Computed values

* melt-quenched amorphous InGaZnO<sub>4</sub> (quench rate 270 K/ps), O atom (bonded to 2 In, 1 Ga and 1 Zn; 2.77 Å from the defect) at an O vacancy (charge 0; the missing O was bonded to 2 In and 1 Zn; nearest metals Zn at 1.7 Å, In at 1.8 Å, In at 2.3 Å, Ga at 3.2 Å and Ga at 3.2 Å): r²SCAN (remark: such values missed their lab check; a learned potential made the glass) ¹⁷O quadrupole coupling constant (C_Q) -2.85 MHz, EFG asymmetry parameter η 0.46